Calculated properties

Q: What does r2SCAN with HSE06 band edges give for La_Ca in CaCu2O4 (space group I41/a) (in equilibrium with the phases into which the crystal would decompose) (remark: further charges may be stable)?
A: The formation energy with Fermi level in mid gap is -0.72 eV.

Q: What does r2SCAN on a learned potential's paths give for oxygen diffusion via vacancies in Sr3Sn2O7 (space group Cmcm) (ion charge: -2, path: the easiest)?
A: The migration barrier is 0.60 eV.

Task: estimate the DFT-r2SCAN result for HgCdO2 (11-20) (space group R-3m) (top layer HgCdO2, then HgCdO2).
Answer: outer atoms move out from slab middle (O) -0.01 Å, outer atoms move out from slab middle (Cd) -0.19 Å and outer atoms move out from slab middle (Hg) -0.01 Å

Q: What does r2SCAN+U give for neutral V_O in pyrochlore Mn2Sc2O7 (site 48f at 0.34 0.12 0.12, O-rich)?
A: The defect formation energy is 2.35 eV.

Q: What does DFT-r2SCAN give for a (20-1)-oriented surface of wilkmanite (Ni3Se4) (space group C2/m) (top layer Se, then Ni)?
A: The work function is 5.56 eV.

Task: estimate the r2SCAN with HSE06 band edges result for F vacancy in BaAl(BO3)F2 (space group P-62c) (remark: further charges may be stable).
Answer: transition level above valence band (+1/0) 6.05 eV, transition level below conduction band (+1/0) 2.25 eV, transition level above valence band (0/-1) 6.47 eV and transition level below conduction band (0/-1) 1.83 eV

Task: estimate the DFT-r2SCAN result for sulvanite Cu3NbS4 (100) (space group P-43m) (top layer a half layer of Cu, then 2 S).
Answer: surface energy 0.50 J/m²

Q: What does r2SCAN+rVV10 give for Ba5Bi3 (10-11) (space group P63/mcm) (top layer a half layer of Ba, then Bi, Ba, BaBi, Ba, Bi, 2 Ba and Bi)?
A: The outer atoms move out from slab middle (Ba) is -0.49 Å.

Task: estimate the DFT-HSE06 result for manganese interstitial migration in diamond-cubic C (charge state 0, unpaired electrons: 1) (remark: If the spin changes on the way, to 3 unpaired electrons, the barrier in r2SCAN could be as low as 1.38 eV; If the spin changes on the way, to 3 unpaired electrons, the barrier in HSE06 could be as low as 0.82 eV).
Answer: migration barrier (in all three dimensions) 1.34 eV

Task: estimate the r2SCAN with HSE06 band edges result for N_O in thenardite-type Ag2SO4.
Answer: unpaired electrons (charge +1) 2, unpaired electrons (charge 0) 1 and unpaired electrons (charge -1) 0.00

Task: estimate the DFT-HSE06 result for andalusite-type Al2GeO5 (101) (top layer O, then O and AlGe, from the bulk band edges).
Answer: electron affinity 3.16 eV

Q: What does r2SCAN+rVV10 give for the (10-1) surface of C12H12Dy2N2O16 (space group P-1) (ending in H (out of HO) over H (out of DyH), half a plane of O, H, O, half a plane of O, Dy (out of DyH), 2 C, O (out of HO) and H, from the bulk band edges) (remark: 4f levels left out)?
A: The ionization potential is 7.16 eV.